Simulation summary

## β-boric oxide [Cmc21]
r2SCAN+rVV10 results
theoretical density: 3.14 g/cm³
energy relative to competing phases: 9 meV per atom
cohesive energy: 6.76 eV/atom
experiment: density 3.11 g/cm³ (B2O3-II); B2O3 (phase not stated): cohesive energy 748.81 kcal/mol, or 6.4943 eV per atom (single crystal, 0 K)

## RhVO4 [Cmcm]
r2SCAN+U results
theoretical density: 5.02 g/cm³
energy relative to competing phases: -25 meV per atom

## monoclinic Ba2PbSbO6 [C2/m]
r²SCAN results
theoretical density: 7.50 g/cm³
energy relative to competing phases: -2 meV per atom
cohesive energy: 4.82 eV/atom
DOS at the Fermi level: 0.12 per eV per atom

## rhombohedral BaSn3S4 (barium tin sulfide) [R3]
r2SCAN+rVV10 results
theoretical density: 4.52 g/cm³
energy relative to competing phases: 33 meV per atom
cohesive energy: 4.12 eV/atom

## Zr3GeN [Cmcm]
r²SCAN results
theoretical density: 7.09 g/cm³
energy relative to competing phases: -38 meV per atom
cohesive energy: 6.45 eV/atom
DOS at the Fermi level: 0.44 per eV per atom

## triclinic K2Ge2TaNbO10 [P-1]
r²SCAN results
theoretical density: 5.07 g/cm³
energy relative to competing phases: 19 meV per atom
cohesive energy: 5.71 eV/atom

## rhombohedral Sc2AsSe [R-3m]
r2SCAN+rVV10 results
theoretical density: 4.99 g/cm³
energy relative to competing phases: 5 meV per atom
cohesive energy: 5.32 eV/atom
DOS at the Fermi level: 0.41 per eV per atom

## orthorhombic AgZn2InS4 (silver zinc indium sulfide) [Pmn21]
r²SCAN results
theoretical density: 4.56 g/cm³
energy relative to competing phases: 14 meV per atom
cohesive energy: 3.27 eV/atom

## Hf3Se2S [P-62m]
r2SCAN+rVV10 results
theoretical density: 10.91 g/cm³
energy relative to competing phases: 10 meV per atom
cohesive energy: 6.27 eV/atom
DOS at the Fermi level: 0.06 per eV per atom

## orthorhombic FeNiB2 (iron nickel boride) [Pmc21]
r²SCAN results
theoretical density: 7.08 g/cm³
energy relative to competing phases: 20 meV per atom
DOS at the Fermi level: 0.32 per eV per atom

## Sn3GeAs4 [Pm-3m]
r²SCAN results
theoretical density: 6.64 g/cm³
energy relative to competing phases: 92 meV per atom
cohesive energy: 3.10 eV/atom
DOS at the Fermi level: 0.35 per eV per atom

## cubic BaPtGe (barium platinum germanide) [P213]
r²SCAN results
theoretical density: 8.59 g/cm³
energy relative to competing phases: -177 meV per atom
cohesive energy: 4.89 eV/atom
DOS at the Fermi level: 0.205 per eV per atom

## V2B2C [R-3m]
r²SCAN results
theoretical density: 5.41 g/cm³
cohesive energy: 6.50 eV/atom
DOS at the Fermi level: 0.476 per eV per atom

## cubic intermetallic KNaAu4 [F-43m]
r²SCAN results
theoretical density: 11.07 g/cm³
energy relative to competing phases: 12 meV per atom
cohesive energy: 2.94 eV/atom
DOS at the Fermi level: 0.26 per eV per atom

## cubic Ba2ZrNbO6 (barium zirconium niobium oxide) [Fm-3m]
r²SCAN results
theoretical density: 6.44 g/cm³
energy relative to competing phases: 19 meV per atom
cohesive energy: 6.66 eV/atom
DOS at the Fermi level: 0.23 per eV per atom

## PdCl2 [P21/c]
r²SCAN results
theoretical density: 4.22 g/cm³
energy relative to competing phases: -138 meV per atom
cohesive energy: 2.90 eV/atom
experiment: PdCl2 (phase not stated): cohesive energy 2.83 eV per atom (heats of formation); PdCl2 (rhombic, Pnnm): density 4 g/cm³

## orthorhombic intermetallic AgZn3 [Pmmn]
r²SCAN results
theoretical density: 8.54 g/cm³
energy relative to competing phases: 1 meV per atom
cohesive energy: 1.86 eV/atom
DOS at the Fermi level: 0.21 per eV per atom

## cubic distrontium nitride (Sr2N) [Fd-3m]
optB86b-vdW results
theoretical density: 3.75 g/cm³
energy relative to competing phases: 29 meV per atom
DOS at the Fermi level: 0.23 per eV per atom
experiment: Sr2N (R-3m): density 3.547 g/cm³ (X-ray)

## orthorhombic intermetallic Zr2Nb3Cd5 [Amm2]
r²SCAN results
theoretical density: 8.25 g/cm³
cohesive energy: 3.60 eV/atom
DOS at the Fermi level: 0.705 per eV per atom

## hexagonal In3W2Se7 (indium tungsten selenide) [P-6]
r2SCAN+rVV10 results
theoretical density: 6.83 g/cm³
energy relative to competing phases: 28 meV per atom
cohesive energy: 4.24 eV/atom

## orthorhombic (BF3)(PF3) [P212121]
r2SCAN+rVV10 results
theoretical density: 2.18 g/cm³
energy relative to competing phases: 27 meV per atom
cohesive energy: 4.65 eV/atom

## hexagonal Sc2Hf3Si3C [P63/mcm]
r²SCAN results
theoretical density: 7.95 g/cm³
energy relative to competing phases: 35 meV per atom
cohesive energy: 6.28 eV/atom
DOS at the Fermi level: 0.40 per eV per atom

## triclinic V2SiTe4 [P-1]
r2SCAN+rVV10 results
theoretical density: 6.26 g/cm³
energy relative to competing phases: 67 meV per atom
cohesive energy: 3.94 eV/atom

## Cd5OS4 [I-4m2]
r²SCAN results
theoretical density: 5.07 g/cm³
energy relative to competing phases: 48 meV per atom
cohesive energy: 2.85 eV/atom